Computed values

* LiSrYMg3N4 (space group Pc): HSE06 hybrid DFT theoretical smallest direct gap 3.11 eV, theoretical SOC-corrected band gap 3.10 eV